Computed values

Calculations on a vacant Ga site holding 3 added H near the interface between amorphous SiO2 and the amorphous InGaZnO4 beneath it (2.6 Å deep in a-InGaZnO4, measured from interface 1) with HISS (remark: one site in one model; one charge is only metastable; the glass itself may hold the carrier; includes a wider rearrangement of the stack; the same calculation in HSE06 missed its lab check) yield an E(+1/0) − E_V, with E_V of amorphous InGaZnO4 of -0.03 eV.
Calculations on O interstitial near the amorphous Al2O3/amorphous InGaZnO4 interface (1.5 Å inside amorphous InGaZnO4 from interface 2, 1×Al + 1×O bonding in charge state 0, 1×Al + 2×In in charge state -2) with HSE (remark: one site in one model; includes a wider rearrangement of the stack; not converged with the cell's size; this method missed its lab check) yield an E(0/-2) − E_V, with E_V of amorphous InGaZnO4 of 1.45 eV, an energy from the 0/-2 transition level up to the amorphous InGaZnO4 CBM of 1.18 eV, an E(0/-2) − E_V, with E_V of amorphous Al2O3 of 1.33 eV and an energy from the 0/-2 transition level up to the amorphous Al2O3 CBM of 4.11 eV.